Calculated properties

| compound | space group | system | method | density of states within about 0.4 eV of the Fermi level [states/eV per atom] |
|---|---|---|---|---|
| La6BiSb3Te2 | P-1 | Y substituting for La (next to 1 Bi, 3 Sb and 2 Te), 1 in 18 | r²SCAN | 0.376 |